DFT results

Q: What does r²SCAN give for Zr₄Rh₃Ir (space group I4/mmm)?
A: The absorption of a small sphere in water (400 to 700 nm) is 18 μm²/μm³ and the absorption of a small sphere in water (700 to 1350 nm) is 5.9 μm²/μm³.

Task: estimate the r²SCAN result for Ca₂Cu₂In (space group Cmmm).
Answer: absorption of a small sphere in water (400 to 700 nm) 31 μm²/μm³ and absorption of a small sphere in water (700 to 1350 nm) 6.0 μm²/μm³

Q: What does r²SCAN give for Sc6Ag5Bi (space group Immm)?
A: The absorption of a small sphere in water (400 to 700 nm) is 19 μm²/μm³ and the absorption of a small sphere in water (700 to 1350 nm) is 9.3 μm²/μm³.

Task: estimate the r²SCAN result for W3Mo (space group R-3m).
Answer: absorption of a small sphere in water (400 to 700 nm) 10 μm²/μm³ and absorption of a small sphere in water (700 to 1350 nm) 5.4 μm²/μm³

Task: estimate the r2SCAN+rVV10 result for Ba₂NiBi₅ (space group I4mm).
Answer: absorption of a small sphere in water (400 to 700 nm) 22 μm²/μm³ and absorption of a small sphere in water (700 to 1350 nm) 4.8 μm²/μm³

Q: What does r²SCAN give for VFeCo₂ (space group P4/mmm)?
A: The absorption of a small sphere in water (400 to 700 nm) is 8.5 μm²/μm³ and the absorption of a small sphere in water (700 to 1350 nm) is 2.7 μm²/μm³.

Task: estimate the r²SCAN result for YTi₂Pt₉ (space group P4/mmm).
Answer: absorption of a small sphere in water (400 to 700 nm) 7.0 μm²/μm³ and absorption of a small sphere in water (700 to 1350 nm) 2.6 μm²/μm³

Q: What does r²SCAN give for CaAg2AlS4 (space group I-42m)?
A: The absorption of a small sphere in water (400 to 700 nm) is 6.3 μm²/μm³ and the absorption of a small sphere in water (700 to 1350 nm) is 10 μm²/μm³.

Q: What does r²SCAN give for HfZr₃Ag₂ (space group P4mm)?
A: The absorption of a small sphere in water (400 to 700 nm) is 13 μm²/μm³ and the absorption of a small sphere in water (700 to 1350 nm) is 4.4 μm²/μm³.

Q: What does r²SCAN give for Nb₃Mo₂Ir (space group Cmmm)?
A: The absorption of a small sphere in water (400 to 700 nm) is 10 μm²/μm³ and the absorption of a small sphere in water (700 to 1350 nm) is 2.5 μm²/μm³.

Q: What does r²SCAN give for BaIrIn₃ (space group I4mm)?
A: The absorption of a small sphere in water (400 to 700 nm) is 25 μm²/μm³ and the absorption of a small sphere in water (700 to 1350 nm) is 5.4 μm²/μm³.

Task: estimate the r²SCAN result for La2Pt3AgGa4 (space group P-4m2).
Answer: absorption of a small sphere in water (400 to 700 nm) 25 μm²/μm³ and absorption of a small sphere in water (700 to 1350 nm) 5.2 μm²/μm³

Q: What does r²SCAN give for Ca₂Pt₄Ga₃Al (space group P4̄m2)?
A: The absorption of a small sphere in water (400 to 700 nm) is 28 μm²/μm³ and the absorption of a small sphere in water (700 to 1350 nm) is 4.1 μm²/μm³.

Task: estimate the r²SCAN result for Pd6AgAu2 (space group C2/m).
Answer: absorption of a small sphere in water (400 to 700 nm) 19 μm²/μm³ and absorption of a small sphere in water (700 to 1350 nm) 4.1 μm²/μm³

Q: What does r²SCAN give for YCo₂P₂ (space group P3̄m1)?
A: The absorption of a small sphere in water (400 to 700 nm) is 23 μm²/μm³ and the absorption of a small sphere in water (700 to 1350 nm) is 7.1 μm²/μm³.

Task: estimate the r²SCAN result for Pt₂TaGa (space group P4/mmm).
Answer: absorption of a small sphere in water (400 to 700 nm) 17 μm²/μm³ and absorption of a small sphere in water (700 to 1350 nm) 5.1 μm²/μm³

Q: What does r²SCAN give for LaY₂Ga (space group P4/mmm)?
A: The absorption of a small sphere in water (400 to 700 nm) is 16 μm²/μm³ and the absorption of a small sphere in water (700 to 1350 nm) is 4.5 μm²/μm³.

Task: estimate the r²SCAN result for Zr3Rh4P4 (space group Immm).
Answer: absorption of a small sphere in water (400 to 700 nm) 11 μm²/μm³ and absorption of a small sphere in water (700 to 1350 nm) 4.7 μm²/μm³

Q: What does r²SCAN give for CaMg3Pd (space group Cmmm)?
A: The absorption of a small sphere in water (400 to 700 nm) is 32 μm²/μm³ and the absorption of a small sphere in water (700 to 1350 nm) is 3.5 μm²/μm³.

Q: What does r²SCAN give for Sr₄AlGe₃ (space group Pmm2)?
A: The absorption of a small sphere in water (400 to 700 nm) is 13 μm²/μm³ and the absorption of a small sphere in water (700 to 1350 nm) is 5.8 μm²/μm³.

Task: estimate the r²SCAN result for YPtP (space group P-6m2).
Answer: absorption of a small sphere in water (400 to 700 nm) 17 μm²/μm³ and absorption of a small sphere in water (700 to 1350 nm) 8.4 μm²/μm³

Q: What does r²SCAN give for LaOTeS₂ (space group P4/nmm)?
A: The absorption of a small sphere in water (400 to 700 nm) is 44 μm²/μm³ and the absorption of a small sphere in water (700 to 1350 nm) is 1.2 μm²/μm³.

Task: estimate the r²SCAN result for Sc₃Sn₅ (space group Fddd).
Answer: absorption of a small sphere in water (400 to 700 nm) 13 μm²/μm³ and absorption of a small sphere in water (700 to 1350 nm) 4.3 μm²/μm³

Task: estimate the r²SCAN result for Ba₃Cu₃Ga₈ (space group Immm).
Answer: absorption of a small sphere in water (400 to 700 nm) 13 μm²/μm³ and absorption of a small sphere in water (700 to 1350 nm) 5.2 μm²/μm³

Task: estimate the r²SCAN result for Ru2ZnB (space group Cmcm).
Answer: absorption of a small sphere in water (400 to 700 nm) 11 μm²/μm³ and absorption of a small sphere in water (700 to 1350 nm) 6.2 μm²/μm³

Task: estimate the r²SCAN result for Y₂RuAg (space group P4/mmm).
Answer: absorption of a small sphere in water (400 to 700 nm) 21 μm²/μm³ and absorption of a small sphere in water (700 to 1350 nm) 5.7 μm²/μm³

Task: estimate the r²SCAN result for CrFe₂GaC (space group P4/mmm).
Answer: absorption of a small sphere in water (400 to 700 nm) 13 μm²/μm³ and absorption of a small sphere in water (700 to 1350 nm) 5.0 μm²/μm³

Task: estimate the r²SCAN result for Ba₂CaMg₃Sn₄ (space group P4̄m2).
Answer: absorption of a small sphere in water (400 to 700 nm) 14 μm²/μm³ and absorption of a small sphere in water (700 to 1350 nm) 8.2 μm²/μm³

Q: What does r²SCAN give for Ti₅Ir₄In (space group P4/mmm)?
A: The absorption of a small sphere in water (400 to 700 nm) is 8.7 μm²/μm³ and the absorption of a small sphere in water (700 to 1350 nm) is 3.9 μm²/μm³.

Q: What does r²SCAN give for La₂Zn₅Sn (space group Cmcm)?
A: The absorption of a small sphere in water (400 to 700 nm) is 14 μm²/μm³ and the absorption of a small sphere in water (700 to 1350 nm) is 5.1 μm²/μm³.

Task: estimate the r²SCAN result for Mg₆IrPt₅ (space group P2/m).
Answer: absorption of a small sphere in water (400 to 700 nm) 19 μm²/μm³ and absorption of a small sphere in water (700 to 1350 nm) 3.9 μm²/μm³

Q: What does r²SCAN give for TaNbMo₆ (space group Amm2)?
A: The absorption of a small sphere in water (400 to 700 nm) is 10 μm²/μm³ and the absorption of a small sphere in water (700 to 1350 nm) is 3.6 μm²/μm³.